CrInS₃, antimony-on-sulfur substitution (Sb_S) (next to 1 Cr and 2 In) in a sheet, 1 of 12 replaced by LDA+U (remark: doubtful) -> work function 5.9 eV
HfNbAg (P4/nmm), (100) surface, 8.5 Å film by HSEsol+SOC -> work function 3.7 eV
SnAg₄Pd (100) (C2/m), slab thickness = 8.6 Å by hybrid DFT (HSE06) (remark: doubtful) -> work function 4.2 eV
Hf2CrIn (P4/mmm), (110) surface, 6.9 Å film by DFT (PBEsol) -> work function 4.4 eV
ZnAgY₄ (110) (P4/mmm), slab thickness = 12.5 Å by vdW-DF3-opt2 -> work function 3.3 eV
Pt3AuZn4 (P4/mmm), (110) surface, 10.1 Å film by WC -> work function 4.4 eV
Cu₅Pt₄ (001) (I4/mmm), slab thickness = 5.7 Å by DFT (r2SCAN) -> work function 5.2 eV
AuY₂Si₂ (100) (P4/mbm), slab thickness = 6.8 Å by DFT (LDA) -> work function 3.1 eV